Calculated properties

gaseous CNMe, name: methyl isocyanide
functional: ωB97M-V//ωB97X-D3(BJ)
C 2s share of the orbital emptied by vertical ionization: 49 %
C 2p share of the orbital emptied by vertical ionization: 46 %
root-mean-square radius of the orbital emptied by vertical ionization: 1.0 Å